Simulation summary

Within rigid-ion Morse (force field), SrSnO3 (Cmcm) (+0.8% uniaxial strain along [100]) is found to have a strain energy E_s of 0.710 meV/atom and a uniaxial stress (+ tensile, − compressive) of 2.122 GPa.

Within Stillinger-Weber (force field), wurtzite CdS (No. 186) (-2.25% uniaxial strain along [1-100], other dimensions held) is found to have a strain energy E_s of 4.787 meV/atom and a uniaxial stress (+ tensile, − compressive) of -2.782 GPa.

Pb₂Sn₂SSe₃ (No. 25) (-1.5% uniaxial strain along [010]) was studied in PBEsol, where its strain energy E_s equals 2.827 meV/atom and its uniaxial stress (+ tensile, − compressive) equals -2.337 GPa.

Cd₂SiS₄ (No. 121) (+3% uniaxial strain along [100]) was studied in LDA, where its strain energy E_s equals 1.827 meV/atom and its uniaxial stress (+ tensile, − compressive) equals 0.929 GPa.

SrAg₆F₈ (No. 148) (+1.5% uniaxial strain along [1-100]) was studied in PET-MAD-S 1.6 (machine-learned potential), where its strain energy E_s equals 0.076 meV/atom and its uniaxial stress (+ tensile, − compressive) equals 0.095 GPa.

Within PBEsol, Ge₅Si₃ (No. 160) (+2.4% uniaxial strain along [11-20], other dimensions held) is found to have a strain energy E_s of 5.920 meV/atom and a uniaxial stress (+ tensile, − compressive) of 3.571 GPa.

Within MACE-MPA-0+D3(BJ) (machine-learned potential), γ-GaSe (No. 160) (+2.4% uniaxial strain along [1-100]) is found to have a strain energy E_s of 3.386 meV/atom and a uniaxial stress (+ tensile, − compressive) of 1.832 GPa.

Within PET-OMAD-S+D3(BJ) (machine-learned potential), CdGaAsS (No. 160) (+1% biaxial strain in the (0001) plane) is found to have a strain energy E_s of 1.724 meV/atom and an average in-plane stress (σ_xx + σ_yy)/2 (tensile > 0) of 1.197 GPa.

Within MACE-MPA-0 (machine-learned potential), TiGeSi₂O₈ (No. 71) (+0.8% biaxial strain in the (001) plane) is found to have a strain energy E_s of 2.554 meV/atom and an average in-plane stress (σ_xx + σ_yy)/2 (tensile > 0) of 5.538 GPa.

In4AlN5 (R3m) (-4.5% uniaxial strain along [1-100], other dimensions held) was studied in PBEsol, where its strain energy E_s equals 22.34 meV/atom and its uniaxial stress (+ tensile, − compressive) equals -11.18 GPa.

InPS₄ (No. 82) (+1% uniaxial strain along [001]) was studied in LDA, where its strain energy E_s equals 0.102 meV/atom and its uniaxial stress (+ tensile, − compressive) equals 0.162 GPa.

Within rev-vdW-DF2, orthorhombic SiS₂ (-1.5% uniaxial strain along [010]) is found to have a strain energy E_s of 0.121 meV/atom and a uniaxial stress (+ tensile, − compressive) of -0.073 GPa.

Within vdW-DF-cx, 3R-MoSe₂ (+1.2% biaxial strain in the (0001) plane) is found to have a strain energy E_s of 3.878 meV/atom and an average in-plane stress (σ_xx + σ_yy)/2 (tensile > 0) of 2.525 GPa.

cubic BaSi₂ (+1% uniaxial strain along [001]) was studied in r2SCAN, where its strain energy E_s equals 0.568 meV/atom and its uniaxial stress (+ tensile, − compressive) equals 0.707 GPa.

LaAuGa₆ (No. 123) (-2% biaxial strain in the (100) plane) was studied in HSE06 (remark: doubtful), where its strain energy E_s equals 7.314 meV/atom.

Within vdW-DF-cx, NaCl-type CaTe (+4.5% biaxial strain in the (110) plane) is found to have a strain energy E_s of 29.19 meV/atom and an average in-plane stress (σ_xx + σ_yy)/2 (tensile > 0) of 3.117 GPa.

Within CHGNet 0.3.0+D3(BJ) (machine-learned potential), SrBi₂O₄ (No. 166) (+1.5% uniaxial strain along [11-20]) is found to have a strain energy E_s of 0.310 meV/atom and a uniaxial stress (+ tensile, − compressive) of 0.292 GPa.

K2NaIrH6 (Fm-3m) (-1.6% biaxial strain in the (110) plane) was studied in r2SCAN, where its strain energy E_s equals 1.587 meV/atom and its average in-plane stress (σ_xx + σ_yy)/2 (tensile > 0) equals -1.269 GPa.

Within PET-OMAD-S (machine-learned potential), cubic CdO2 (Pa-3) (-3.6% biaxial strain in the (110) plane, other dimensions held) is found to have a strain energy E_s of 28.32 meV/atom and an average in-plane stress (σ_xx + σ_yy)/2 (tensile > 0) of -10.92 GPa.

Within r2SCAN, Ag₃PS₄ (No. 215) (+0.5% biaxial strain in the (111) plane) is found to have a strain energy E_s of 0.235 meV/atom and an average in-plane stress (σ_xx + σ_yy)/2 (tensile > 0) of 0.347 GPa.

Within PET-MAD-S 1.6 (machine-learned potential), PdAl2 (Fm-3m) (+6.75% shear strain between [110] and [001]) is found to have a strain energy E_s of 7.500 meV/atom and a shear stress τ of 2.264 GPa.

SrGeF6 (Fm-3m) (+1.2% biaxial strain in the (111) plane) was studied in r²SCAN+SOC, where its strain energy E_s equals 0.569 meV/atom and its average in-plane stress (σ_xx + σ_yy)/2 (tensile > 0) equals 0.412 GPa.

Within PBEsol, Cd5S2Se3 (R3m) (-1% biaxial strain in the (0001) plane) is found to have a strain energy E_s of 1.523 meV/atom and an average in-plane stress (σ_xx + σ_yy)/2 (tensile > 0) of -0.918 GPa.

Within rSCAN, Cd₂Mg₃S₂Te₃ (No. 160) (-1% biaxial strain in the (0001) plane) is found to have a strain energy E_s of 1.648 meV/atom and an average in-plane stress (σ_xx + σ_yy)/2 (tensile > 0) of -0.811 GPa.

Within r²SCAN+D4, chalcopyrite AgAlSe₂ (+2% uniaxial strain along [100], other dimensions held) is found to have a strain energy E_s of 2.394 meV/atom and a uniaxial stress (+ tensile, − compressive) of 1.562 GPa.

SnGeSTe (Pm) (-0.5% biaxial strain in the (100) plane) was studied in optB86b-vdW, where its strain energy E_s equals 0.309 meV/atom and its average in-plane stress (σ_xx + σ_yy)/2 (tensile > 0) equals -0.339 GPa.

ScInN₂ (No. 166) (+1.5% biaxial strain in the (0001) plane, other dimensions held) was studied in r2SCAN, where its strain energy E_s equals 7.761 meV/atom and its average in-plane stress (σ_xx + σ_yy)/2 (tensile > 0) equals 7.079 GPa.

cristobalite-type AlPO₄ (No. 82) (-1% biaxial strain in the (001) plane) was studied in MS-PBEl, where its strain energy E_s equals 0.734 meV/atom and its average in-plane stress (σ_xx + σ_yy)/2 (tensile > 0) equals -0.387 GPa.

Within Stillinger-Weber (force field), sphalerite (ZnS) (+3% uniaxial strain along [110], other dimensions held) is found to have a strain energy E_s of 5.688 meV/atom and a uniaxial stress (+ tensile, − compressive) of 3.167 GPa.

Within WC, fergusonite LaNbO₄ (No. 15) (-0.8% uniaxial strain along [001]) is found to have a strain energy E_s of 0.428 meV/atom and a uniaxial stress (+ tensile, − compressive) of -1.302 GPa.

ScGaAl2N4 (R3m) (+0.75% biaxial strain in the (0001) plane) was studied in LDA, where its strain energy E_s equals 1.531 meV/atom and its average in-plane stress (σ_xx + σ_yy)/2 (tensile > 0) equals 3.005 GPa.

Within rev-vdW-DF2, BSe (No. 166) (+2% biaxial strain in the (0001) plane) is found to have a strain energy E_s of 10.36 meV/atom and an average in-plane stress (σ_xx + σ_yy)/2 (tensile > 0) of 4.930 GPa.